Task: estimate the r2SCAN result for YCuS2(11-20) in P3m1, No. 156 (3.9 Å slab).
Answer: surface energy 0.63 J/m²

Q: What does HSE12s give for VPt6Pd in P4/mmm, No. 123?
A: The density of states within about 0.4 eV of the Fermi level is 0.705 states/eV per atom.

Q: What does rMS-RPBEl give for W on the Pd site (W_Pd) (next to 5 Pd and 5 Ti) in Ti3Pd5 in P4/mmm, No. 123 (1 out of 20)?
A: The density of states within about 0.4 eV of the Fermi level is 0.806 states/eV per atom.

Q: What does r2SCAN give for the (001) surface of KFeCl4 in P21/c (4.9 Å film)?
A: The electron affinity is 5.30 eV.

Task: estimate the r2SCAN result for Hf4Mn2Ir4NiPtAl4 in I-42m, No. 121.
Answer: formation energy -0.82 eV per atom

Q: What does PET-OMat-S (machine-learned potential) give for BaIrGa2 in R-3m?
A: The elastic constant C44 is 19.67 GPa, the Poisson's ratio (Hill average) is 0.331, the longitudinal speed of sound in a polycrystal is 3.408 km/s, the transverse speed of sound in a polycrystal is 1.711 km/s and the elastic Debye temperature is 197.6 K.

Q: What does optPBE-vdW give for ordered In0.6Ga0.4Sb(100) in I-4m2, No. 119 (6.7 Å slab) (remark: doubtful: it includes the strain energy of another functional's geometry)?
A: The surface energy is 0.49 J/m².

Q: What does r2SCAN give for La2Co2O5 in C2/c?
A: The calculated band gap is 0.61 eV.

Task: estimate the LDA result for Zn on the Al site (Zn_Al) (site 2 of 3) in ordered In0.5Al2.5N2As in R3, No. 146 (1 out of 10) (remark: doubtful: it includes the strain energy of another functional's geometry).
Answer: substitution energy 2.35 eV

Q: What does r²SCAN+SOC give for Ba4CaAg(110) in P4/mmm, No. 123 (11.6 Å slab)?
A: The density of states within about 0.2 eV of the Fermi level is 1.290 states/eV per atom.

Q: What does PBEsol give for CaNiGe in P4/nmm, No. 129?
A: The formation energy is -0.58 eV per atom.

Q: What does r2SCAN give for SrRhAuGa2(110) in P4/nmm, No. 129 (4.4 Å slab)?
A: The mean distance to the nearest neighbour is 2.615 Å, the distance between the film's outermost nuclei is 2.634 Å and the shortest distance between two atoms is 2.452 Å.